{"formula": "trigonal LiNaSiH6", "sg": "P312, no. 149", "case": "neutral vacant lithium site (Va_{Li}), 72-atom cell", "xc": "r2SCAN meta-GGA", "average outward displacement of the defect's nearest neighbors [Å]": 0.016, "largest host-atom relaxation distance [Å]": 0.091}
{"formula": "tetragonal Ni2Cr", "sg": "I4/mmm, no. 139", "case": "neutral vacant nickel site (Va_{Ni}), 27-atom cell", "xc": "r2SCAN meta-GGA", "average outward displacement of the defect's nearest neighbors [Å]": -0.021, "largest host-atom relaxation distance [Å]": 0.043}
{"formula": "Sc6PtSn2", "sg": "P31m", "case": "neutral Sc vacancy (13-fold site), 27-atom cell", "xc": "r2SCAN meta-GGA", "average outward displacement of the defect's nearest neighbors [Å]": -0.047, "largest host-atom relaxation distance [Å]": 0.415}
{"formula": "monoclinic RuCa2LiO6", "sg": "P21/c, no. 14", "case": "neutral vacant lithium site (Va_{Li}), 40-atom cell", "xc": "r2SCAN meta-GGA", "average outward displacement of the defect's nearest neighbors [Å]": 0.082, "largest host-atom relaxation distance [Å]": 0.104}
{"formula": "trigonal MoZrSeTe3", "sg": "P3m1, no. 156", "case": "neutral vacant tellurium site (Va_{Te}) (site 3 of 3), 24-atom cell", "xc": "r2SCAN+rVV10", "average outward displacement of the defect's nearest neighbors [Å]": 0.264, "largest host-atom relaxation distance [Å]": 0.647}
{"formula": "In6N5As", "sg": "P31m", "case": "neutral As-on-In antisite (site 2 of 3), 36-atom cell", "xc": "r2SCAN meta-GGA", "average outward displacement of the defect's nearest neighbors [Å]": -0.285, "largest host-atom relaxation distance [Å]": 0.292}
{"formula": "monoclinic Ti4HfC2N3", "sg": "C2/m, no. 12", "case": "neutral vacant nitrogen site (Va_{N}) (next to 1 Hf and 5 Ti), 30-atom cell", "xc": "r2SCAN meta-GGA", "average outward displacement of the defect's nearest neighbors [Å]": 0.093, "largest host-atom relaxation distance [Å]": 0.135}
{"formula": "cubic Cu4IrNb", "sg": "F-43m, no. 216", "case": "neutral vacant iridium site (Va_{Ir}), 24-atom cell", "xc": "r2SCAN meta-GGA", "average outward displacement of the defect's nearest neighbors [Å]": 0.005, "largest host-atom relaxation distance [Å]": 0.077}